Simulation summary

## C$_6$H$_{16}$ClN (P31c)
r2SCAN+rVV10 results
energy spacing of the two uppermost valence bands: 0.00 eV

## ZrTiRu (P4/nmm), 99Ru Mössbauer spectrum
r2SCAN results
isomer shift at Ru nuclei with respect to a metallic Ru absorber: 0.01 mm/s
eQV_zz(Ru): 0.02 mm/s
electric field gradient V$_{zz}$ at Ru: 0.23 ×10²¹ V/m²
η$_Q$(Ru): 0.00

## N6 Sc1 Y5 (C2/m)
r2SCAN results
bulk elastic modulus: 174 GPa

## F1 Na1 O4 P1 Y1 (C2/m)
r2SCAN results
2p-projected electron count per F site in the occupied bands: 5.6
centre of gravity of the occupied F 2p states with respect to the top of the valence band: -2.94 eV

## Ca1 Cd1 Ge1 (P-62m)
r2SCAN results
bulk elastic modulus: 56 GPa

## La3Rh3Bi4 (I-43d)
r2SCAN+rVV10 results
electronic density of states N(E$_F$) with SO coupling: 0.78 per eV per atom

## V2Zn2Ga (Cmcm)
r2SCAN results
4p-projected electron count per Ga site in the occupied bands: 2.8
centre of gravity of the occupied Ga 4p states with respect to the Fermi energy: -3.21 eV

## LiVO(CO3) (P21/c)
HSE06 results
computed smallest direct band-gap energy E$_g$,dir: 2.86 eV

## Ca2 Ge3 Li1 Pt4 (P-4m2)
r2SCAN results
computed energy gap including spin-orbit interaction: 0.00 eV

## As2 Hg4 O7 (Pnma)
r2SCAN results
average Bader charge of Hg: 0.65 e
average Bader charge of As: 2.77 e
average Bader charge of O: -1.16 e

## Ce2PO2 (P-3m1)
r2SCAN results
CIELAB lightness L*: 67
redness (a*): -8
CIELAB yellow-blue coordinate b*: 3
chroma C*: 8

## Cu1 Ni3 Rh3 (P6$_3$/m)
r2SCAN results
⟨V$_{Bader}$⟩(Ni): 10.8 Å3
⟨V$_{Bader}$⟩(Rh): 14.5 Å3
⟨V$_{Bader}$⟩(Cu): 10.4 Å3